| crystal | symmetry | system | expt. | functional | remark | result |
|---|---|---|---|---|---|---|
| Nb2IrCo5 | Amm2, No. 38 | - | - | GGA-PBEsol | - | bulk modulus 275 GPa |
| BVO4 | I41/amd, No. 141 | - | - | GGA-PBEsol | - | elastic Debye temperature 1046 K |
| InGa3PAs3 | Amm2 | - | - | HSE06 hybrid DFT | - | computed smallest direct gap 0.864 eV |
| AlB2N2P | I-4m2 | +3% uniaxial strain along [001] | - | r2SCAN meta-GGA | - | energy relative to the unstrained cell 8.981 meV/atom; uniaxial stress, positive in tension 10.66 GPa |
| laitakarite (Bi4Se3) | - | +3% biaxial strain in the (0001) plane | - | DFT-LDA | - | lowest optical phonon at the zone centre (negative if imaginary) 29.12 cm⁻¹ |
| MgScPdZn | Imm2 | - | - | HSE06 hybrid DFT | doubtful: it includes the strain energy of another functional's geometry | energy of mixing from Sc2PdZn and Mg2PdZn in the Fm-3m structure -18.81 meV/atom |
| ordered In0.25Al0.75Bi | P3m1, No. 156 | - | - | r2SCAN meta-GGA | - | bulk modulus 42 GPa |
| ordered In0.5Al0.5P0.75As0.25 | P-4m2, No. 115 | -1.5% uniaxial strain along [110] | - | HSE06 hybrid DFT | - | computed smallest direct gap 1.855 eV; energy relative to the unstrained cell 1.225 meV/atom; uniaxial stress, positive in tension -1.091 GPa |
| CaAl2GaSi | I4mm, No. 107 | - | - | GGA-PBEsol | - | lowest optical phonon at the zone centre (negative if imaginary) 100.9 cm⁻¹ |
| Rb2KAlF6 | P-3m1 | - | - | SevenNet-l3i5 (machine-learned potential) | - | elastic constant C44 5.40 GPa; Poisson's ratio (Hill average) 0.198; longitudinal speed of sound in a polycrystal 2.957 km/s; transverse speed of sound in a polycrystal 1.815 km/s; elastic Debye temperature 211.4 K |
| NbVN2 | Imm2, No. 44 | - | - | HSE12s | - | density of states within about 0.2 eV of the Fermi level 0.046 states/eV per atom |
| Nb2CSi | Imm2 | - | - | r2SCAN meta-GGA | - | density 7.109 g/cm³; mean distance to the nearest neighbour 2.209 Å; lattice constant a 3.049 Å; lattice constant b 7.272 Å; lattice constant c 4.760 Å; mean distance from the Nb site to its 2 nearest neighbours 2.414 Å |
| KGaSi | P-6m2, No. 187 | - | - | PBEsol+D3(BJ) | - | formation energy -0.11 eV per atom |
| K4ZnSb2 | R-3m, No. 166 | -2% biaxial strain in the (10-10) plane | - | r2SCAN meta-GGA | - | lattice constant a 6.031 Å; lattice constant c 28.24 Å; density 2.651 g/cm³; mean distance to the nearest neighbour 3.075 Å; shortest distance from Zn to its first shell of neighbours 2.457 Å; longest distance from Zn to its first shell of neighbours 2.457 Å |
| B3N2P | Imm2, No. 44 | - | - | GGA-PBEsol | - | longest distance from P to its first shell of neighbours 1.915 Å |
| Ag2HgGeSe2Te2 | Fmm2, No. 42 | -1.5% uniaxial strain along [100] | - | r2SCAN+D3(BJ)-ATM | - | volume 28.9 Å³ per atom |
| TiMo2 | Fd-3m, No. 227 | - | - | GGA-PBEsol | - | phonon-limited resistivity at 300 K 14.2 μΩ cm |
| In2Al2N3As | Cmm2, No. 35 | at 3 GPa | - | PET-OMat-S (machine-learned potential) | - | lowest optical phonon at the zone centre (negative if imaginary) 82.64 cm⁻¹ |
| ordered In0.25Al0.75P | P3m1, No. 156 | - | - | r2SCAN meta-GGA | without LO-TO splitting | highest zone-center phonon 462 cm⁻¹ |
| Zr2As | I4/mmm, No. 139 | +1% uniaxial strain along [001] | - | r2SCAN meta-GGA | - | mean transverse strain -0.244 % |
| ordered In0.4Al0.6As0.6P0.4 | R3m, No. 160 | at 3 GPa | - | MS-B86bl | - | computed band gap 1.69 eV |
| GaAl3P2Sb2 | R3m | +2.4% shear strain between [11-20] and [1-100] | - | GGA-PBEsol | without LO-TO splitting | highest zone-center phonon 425 cm⁻¹ |
| L10 CrPt | P4/mmm, No. 123 | - | - | HSE06 hybrid DFT | - | computed band gap 0.00 eV |
| AgSbSn | Pmc21, No. 26 | - | - | PET-OMat-S (machine-learned potential) | - | volume 25.2 Å³ per atom |
| MoRh2 | P63/mmc, No. 194 | - | - | SevenNet-0 (machine-learned potential) | - | elastic constant C44 23.80 GPa; Poisson's ratio (Hill average) 0.418; longitudinal speed of sound in a polycrystal 5.268 km/s; transverse speed of sound in a polycrystal 1.982 km/s; elastic Debye temperature 272.3 K |
| Li2PbSnCl6 | R3, No. 146 | - | - | r2SCAN meta-GGA | - | electron effective mass 1.19 electron masses |
| ordered Sc0.25Ga0.25Al0.5N | P-42m, No. 111 | -1.5% uniaxial strain along [001] | - | WC | - | energy relative to the unstrained cell 1.056 meV/atom; uniaxial stress, positive in tension -1.733 GPa |
| ordered AgIn0.5Ga0.5 | P4/mmm, No. 123 | - | - | GGA-PBEsol | - | lowest optical phonon at the zone centre (negative if imaginary) 38.73 cm⁻¹ |
| Cs2SrF4 | I4/mmm, No. 139 | -1% biaxial strain in the (001) plane | - | GGA-PBEsol | - | volume 23.1 Å³ per atom |
| Ba2MnTeO6 | Fm-3m | - | a = 8.19 Å (cubic ordered perovskite) | HSE06 hybrid DFT | not the ground state | lattice constant a 8.220 Å; density 6.616 g/cm³; mean distance to the nearest neighbour 2.150 Å; mean distance from Ba to its 12 nearest neighbours 2.909 Å |
| ZrAuCd2 | P4/mmm, No. 123 | on the lattice of ZrAuIn2 | - | SCAN | - | computed band gap 0.00 eV |
| Zr2CSn | R-3m, No. 166 | on the lattice of Ti2CSn | - | GGA-PBEsol | - | resistivity times mean free path, ρλ (in the basal plane) 12.63 10⁻¹⁶ Ω m²; resistivity times mean free path, ρλ (along c) 16.44 10⁻¹⁶ Ω m² |